Calculated properties

Q: What does DFT (r2SCAN) give for Be migration by the interstitial mechanism in MoSi2 in I4/mmm?
A: The Bader charge of Be (at the transition state) is 1.47 e, the magnetic moment of Be (at the transition state) is 0 μB, the relaxation volume (at the transition state) is 13.4 Å³, the shortest Be-Si distance (at the transition state) is 1.88 Å and the shortest Be-Mo distance (at the transition state) is 2.13 Å.

Task: estimate the DFT (r2SCAN) result for Be diffusion via vacancies in Nb2N in P-31m (substitutional on the Nb site, paired with V_Nb).
Answer: Bader charge of Be (at the transition state) 1.19 e, magnetic moment of Be (at the transition state) 0 μB, relaxation volume (at the transition state) -7.4 Å³ and shortest Be-N distance (at the transition state) 1.74 Å

Task: estimate the DFT (r2SCAN) result for Be migration by the vacancy mechanism in TaN in P-62m (on Ta's site, paired with a vacancy of Ta).
Answer: Bader charge of Be (in the lowest state) 1.74 e, magnetic moment of Be (in the lowest state) 0 μB, relaxation volume (in the lowest state) -4.2 Å³ and shortest Be-N distance (in the lowest state) 1.63 Å

Q: What does DFT (r2SCAN) give for the complex formed by Be replacing Ga and S replacing O in monoclinic Ga2O3 (charge -1, on the Ga site with 4 O at 1.84 to 1.87 Å and the O site with 3 Ga at 1.84 to 1.94 Å, atom: Be with 3 O at 1.62 to 1.68 Å and 1 S at 2.13 Å, part of the defect)?
A: The Bader charge of Be (ground state) is 1.73 e.

Q: What does DFT (r2SCAN) give for the complex formed by Be replacing Si and a H interstitial in 4H-SiC in P63mc (4H polytype, charge -1, on the Si site with 4 C at 1.89 to 1.90 Å, atom: Be with 1 H at 1.57 Å and 3 C at 1.79 to 1.80 Å, part of the defect)?
A: The Bader charge of Be (ground state) is 1.62 e.